First-principles data

Q: What does DFT-PBE give for ordered GeZr$_{0.5}$Ti$_{0.5}$O$_4$ (No. 3)?
A: The ρ is 4.746 g cm⁻³, the average nearest-neighbor distance ⟨d$_{NN}$⟩ is 1.930 angstrom, the unit-cell parameter a is 5.423 angstrom, the b lattice parameter is 5.438 angstrom, the c-axis length is 5.584 angstrom and the β (conventional cell) is 118.8 degrees.

Q: What does DFT-r2SCAN give for a sheet of MoSeTe (P63mc) (1 layer) (remark: doubtful)?
A: The ionization potential is 5.7 eV.

Task: estimate the DFT (LDA) result for ordered Si$_{0.5}$Ge$_{2.5}$N$_4$ (No. 166).
Answer: direction-averaged hole mass m$_h$ (harmonic mean) 0.754 m_e

Task: estimate the DFT-PBE result for the CoOPtSe (11$\bar{2}$0) surface (No. 160) (film 4.7 angstroms in thickness).
Answer: vacuum work function 5.0 eV

Task: estimate the PW91 result for the (100) surface of AgAl5 (C2/m) (14.1 Å film) (remark: doubtful).
Answer: density of states within about 0.2 eV of the Fermi energy 0.390 states/eV per atom

Q: What does DFT-PBE give for the (11-20) surface of Co2Pd (P-3m1) (3.9 Å film)?
A: The average nearest-neighbor distance ⟨d$_{NN}$⟩ is 2.404 angstrom, the film thickness measured between the outermost atomic centers is 2.771 angstrom and the minimum nearest-neighbour distance is 2.244 angstrom.

Q: What does PET-OMAD-S (machine-learned potential) give for a neutral vacancy on the platinum sublattice (V$_\text{Pt}$) (next to 2 Ge, 4 Pd and 4 Si) in ordered PdPtGe$_{0.5}$Si$_{1.5}$ (No. 6) (32 atoms per supercell, pure elements as reference)?
A: The E$_f$ is 2.2 eV.

Task: estimate the MACE-MPA-0 (machine-learned potential) result for the LaNaNi$_2$O$_4$ (010) surface (No. 38) (film 7.3 angstroms in thickness).
Answer: surface energy 0.6 J/m2